- TaV₅Ga₆ (#10): r2SCAN V/N 14.7 A^3/atom
- VIr₂Zn₂ (#65): r2SCAN g(E_F) 0.51 per eV per atom